DFT results

CsMg3ZnPAs2 (space group Pmm2, no. 25), -1.5% biaxial strain in the (010) plane
functional: r²SCAN
lattice constant a: 4.211 Å
lattice constant b: 4.453 Å
lattice constant c: 10.52 Å
density: 3.803 g/cm³
mean distance to the nearest neighbour: 2.713 Å
shortest distance from Zn to its first shell of neighbours: 2.467 Å

AgFe2SbTe4 (space group Aem2, no. 39), -2.4% biaxial strain in the (001) plane
functional: r²SCAN
remark: doubtful: it relaxed to a cell whose proportions differ from the given one's by over 8%
volume: 31.2 Å³ per atom

MgSnZnSe3 (space group P3m1), on the lattice of CdSnZnSe3
functional: HSE06
remark: doubtful
calculated band gap: 0.21 eV

willemite-II Si3N4 (space group I-43d), +1.5% biaxial strain in the (001) plane
functional: PBEsol
lowest optical phonon at the zone centre (negative if imaginary): 268.0 cm⁻¹
mean electronic relative permittivity: 4.769
long-wavelength refractive index (mean over directions): 2.184
birefringence (extraordinary less ordinary index): -0.012
measured: unstrained Si3N4 (amorphous): electronic permittivity 4.2, refractive index 2.02 (at 633 nm)